Computed values

* monoclinic SrCa$_{2}$Ni$_{3}$Ir$_{3}$(201) slab [P2], no spin: r²SCAN surface formation energy 1.46 J/m^2
* tetragonal CdZn$_{2}$Sn$_{3}$N$_{6}$(100) slab [I$\bar{4}$]: r²SCAN+rVV10 surface formation energy 1.62 J/m^2